DFT results

[rVV10] PtSn2S2Se4 (P3m1): stiffness matrix element C44 = 11.25 GPa, VRH Poisson's ratio = 0.289
[DFT (PBEsol)] HgBaRbSb (F-43m): stiffness matrix element C44 = 18.63 GPa, VRH Poisson's ratio = 0.244, longitudinal wave velocity of the polycrystalline aggregate = 2.667 km/s, polycrystalline transverse sound velocity = 1.551 km/s, Debye temperature derived from elastic moduli = 155.5 K
[DFT (PBEsol)] Al3P2Bi (P-4m2): stiffness matrix element C44 = 40.71 GPa, VRH Poisson's ratio = 0.298, longitudinal wave velocity of the polycrystalline aggregate = 5.197 km/s, polycrystalline transverse sound velocity = 2.788 km/s, Debye temperature derived from elastic moduli = 322.4 K
[PET-OMAD-S (machine-learned potential)] In2SbSe (P4/mmm): stiffness matrix element C44 = 18.49 GPa, VRH Poisson's ratio = 0.302, longitudinal wave velocity of the polycrystalline aggregate = 3.569 km/s, polycrystalline transverse sound velocity = 1.901 km/s, Debye temperature derived from elastic moduli = 214.1 K
[MACE-MPA-0 (machine-learned potential)] SnAg5 (R32): stiffness matrix element C44 = 18.46 GPa, VRH Poisson's ratio = 0.366, longitudinal wave velocity of the polycrystalline aggregate = 3.057 km/s, polycrystalline transverse sound velocity = 1.407 km/s, Debye temperature derived from elastic moduli = 177.0 K
[DFT (PBEsol)] ReBaF6 (R-3): stiffness matrix element C44 = 11.41 GPa, largest local magnetic moment (spin contribution) = 1.704 Bohr magnetons, VRH Poisson's ratio = 0.043, longitudinal wave velocity of the polycrystalline aggregate = 1.939 km/s, polycrystalline transverse sound velocity = 1.340 km/s, Debye temperature derived from elastic moduli = 153.2 K
[DFT (PBEsol)] Hg2ZnTe3 (I-4m2): stiffness matrix element C44 = 23.42 GPa, VRH Poisson's ratio = 0.335, longitudinal wave velocity of the polycrystalline aggregate = 3.016 km/s, polycrystalline transverse sound velocity = 1.503 km/s, Debye temperature derived from elastic moduli = 157.8 K
[PET-OMAD-S (machine-learned potential)] AlGa5As4Sb2 (P3m1): stiffness matrix element C44 = 27.21 GPa, VRH Poisson's ratio = 0.262, theoretical Vickers hardness (Hv, empirical model) = 4.970 GPa, longitudinal wave velocity of the polycrystalline aggregate = 4.446 km/s, polycrystalline transverse sound velocity = 2.524 km/s, Debye temperature derived from elastic moduli = 287.2 K